DFT results

Task: estimate the r2SCAN+rVV10 result for a shorted capacitor of wurtzite Al0.67Sc0.33N (0001) on Pt(111) and under Au(111) (8 cation planes thick, ordered alloy with zigzag chains of the rarer cation, fcc Pt and fcc Au strained to fit the film, abrupt single-domain model) (remark: not checked against measurements; such voltages were far off in lab checks, mostly with the wrong sign).
Answer: (φ_n^top − φ_n^bottom)/e at zero displacement field -0.06 V